Q: What does DFT-r2SCAN give for Pt2PdAl [P4/mbm]?
A: The bulk resistivity times mean free path along the axis where the product is largest is 14.4 ×10⁻¹⁶ Ω m².

Task: estimate the r2SCAN shifted to the HSE06 gap result for KLiBi2F8 [P-1].
Answer: energy at which direct absorption first reaches 1 per micrometre 6.65 eV, computed absorption onset relative to the band gap 1.22 eV, energy at which direct absorption first reaches 10 per micrometre 6.92 eV, direct absorption coefficient at 589 nm 0.00 per μm and photovoltaic efficiency limit of a 0.5 μm film from direct optical transitions 0.0 %

Task: estimate the DFT-r2SCAN result for CaIrAlSi2 [I-4m2].
Answer: enthalpy of formation -0.70 eV atom⁻¹

Task: estimate the DFT-HSE06 result for Y2CuB4O10 [P21/c].
Answer: computed minimum vertical gap between the valence and conduction bands 3.94 eV

Q: What does r2SCAN+U+rVV10 give for KCo2Cl6 [C2/c]?
A: The highest spin moment in any atom-centred sphere is 2.65 μ_B and the E(best non-AM order) − E(best AM order) is -1.0 meV per magnetic atom.

Task: estimate the DFT-r2SCAN result for TaPt5 [Cmmm].
Answer: plasma energy ħω_p 4.50 eV, RMS Fermi velocity 4.25 ×10⁵ m/s, product of resistivity and mean free path 11.4 ×10⁻¹⁶ Ω m², minimum plasma frequency 3.61 eV, largest principal value of ωp 4.94 eV and resistivity–mean free path product along the best axis 9.87 ×10⁻¹⁶ Ω m²

Q: What does DFT-r2SCAN give for Pd4AuB [C2/c]?
A: The DOS at the Fermi level is 0.30 per eV per atom.

Task: estimate the DFT-HSE06 result for Sr2CoO3Cl [P21/m].
Answer: computed minimum vertical gap between the valence and conduction bands 2.92 eV